DFT results

HgCdS2 in R3m, No. 160, on the lattice of HgZnS2
functional: LDA
remark: doubtful: the gap is so narrow that the bands may be crossed or inverted
calculated band-gap energy: 0.14 eV

cubic BaF2 in Fm-3m, -1.5% uniaxial strain along [110]
functional: LDA
strain energy per atom: 1.091 meV per atom
σ (uniaxial, tension positive): -1.109 GPa

fluorite-type NbH2
functional: PBEsol
DOS within ~0.2 eV of EF: 0.321 states/eV per atom
avg. Fermi velocity vF: 5.572 10⁵ m/s
direction-averaged Drude plasma frequency: 6.004 eV
ρ0λ averaged over transport directions: 8.103 10⁻¹⁶ Ω m²

Li2PdO2 in Immm, -0.75% uniaxial strain along [010]
functional: PBE
remark: doubtful
direction-averaged hole mass mh (harmonic mean): 2.401 mₑ

HfSiC2 in P3m1, No. 156, -2.4% uniaxial strain along [1-100], other dimensions held
functional: PBEsol
remark: doubtful
me*: 0.34 mₑ

c-BN, -2% biaxial strain in the (001) plane
functional: PBEsol on HSE06 bands with spin–orbit coupling
directionally averaged electron mobility at room temperature: 1496 cm2/V·s
average electron mobility μe parallel to the strain plane at room temperature: 1276 cm2/V·s
μe,⊥(300 K) along the strain-plane normal: 1935 cm2/V·s
directionally averaged hole mobility at room temperature: 642.0 cm2/V·s
average hole mobility in the strained plane at room temperature: 598.6 cm2/V·s
hole mobility μ⊥ at room temperature (perpendicular to the strain plane): 728.7 cm2/V·s
lab value: BN (cubic, F-43m): hole mobility = 500 cm²/(V s) (300 K, p-type, acceptor concentration 5e18 cm-3); BN (zincblende, F-43m): electron mobility = 200 cm²/(V s) (n-type, highest achieved, donor density 6e16 cm-3)

B2 RhAl in Pm-3m, No. 221, -0.5% uniaxial strain along [111]
functional: r2SCAN
DOS within ~0.2 eV of EF: 0.235 states/eV per atom
avg. Fermi velocity vF: 5.656 10⁵ m/s
direction-averaged Drude plasma frequency: 4.976 eV
ħω_p,ab: 4.982 eV
ħω_p,c: 4.965 eV
ρ0λ averaged over transport directions: 17.28 10⁻¹⁶ Ω m²

Hf2Ge in I4/mcm, No. 140, -2.4% biaxial strain in the (001) plane
functional: PET-OMAD-S (machine-learned potential)
strain energy per atom: 14.49 meV per atom
mean in-plane normal stress in the tension-positive convention: -5.234 GPa

antifluorite Rb2Se in Fm-3m, No. 225, +1.5% biaxial strain in the (001) plane
functional: GW (G0W0 from LDA)
calculated minimum direct band gap: 3.353 eV

NbSiAs in P4/nmm, No. 129, +1% biaxial strain in the (001) plane
functional: MACE-MPA-0 (machine-learned potential)
strain energy per atom: 3.849 meV per atom
mean in-plane normal stress in the tension-positive convention: 3.760 GPa

Li2ZrN2 in P-3m1, No. 164, +1.6% biaxial strain in the (0001) plane
functional: PBEsol
bulk modulus: 130 GPa

BaMg2Sb2 in P-3m1, at 1.5 GPa
functional: HSE06@PBE
calculated minimum direct band gap: 2.215 eV